titanium tin platinum sulfide TiSnPtS6 (space group R3)
functional: LDA
harmonic average of the effective mass of holes over crystal directions: 1.004 m_0

GeSiSn3 (space group R3m)
functional: HISS
remark: doubtful: the gap is so narrow that the bands may be inverted
harmonic average of the effective mass of holes over crystal directions: 0.080 m_0

cadmium indium sulfide Cd5In2S8 (space group I-4m2)
functional: PBEsol+D3
harmonic average of the effective mass of holes over crystal directions: 0.480 m_0

Ga2Al3P3As2 (space group Imm2)
functional: r²SCAN
harmonic average of the effective mass of holes over crystal directions: 0.271 m_0